Formula	Space group	Theory	Result
HfNbIr2O8	C2/m, #12	DFT-PBE	DOS within ~0.4 eV of EF 0.307 states/eV per atom
V6HgGe	Pm-3	PET-OMAD-S (machine-learned potential)	cell volume per atom 13.8 Å^3/atom